First-principles data

short-circuited TiN(111)/wz-Al0.67Sc0.33N(0001)/TiN(111) heterostructure with each electrode terminated by its Ti plane, 8 cation planes thick, ordered alloy with zigzag chains of the rarer cation, rock-salt TiN strained to fit the film, single domain, with In in place of all the outermost cations at its top interface, polarized away from the top interface by r²SCAN+rVV10 (remark: not checked against measurements; the electrode is strained by up to 5.6%; an interface reacted) → shift of the top interface's electron barrier from the stoichiometric interface's 1.20 eV
Pca2_1 Hf0.5Zr0.5O2(111) ferroelectric capacitor with Ir(111) electrodes under short-circuit boundary conditions, 6 cation planes thick, ordered alloy, fcc Ir strained to fit the film, abrupt single-domain model, polarization counted from cubic fluorite, with 1/2 F added for each outermost cation at its top interface, polarized toward the top interface by TASK on r²SCAN+rVV10 geometries (remark: not checked against measurements) → shift of the top interface's electron barrier from the stoichiometric interface's 0.25 eV